Simulation summary

Task: estimate the HSE06 result for tungsten on the aluminum site (W_Al) in cubic ordered In0.25Al0.75As in P-43m, cubic (alloy with ordered site occupancies).
Answer: shortest W–As separation, defect charge -1 2.54 Å and tungsten displacement from the lattice site in the -1 charge state 0.00 Å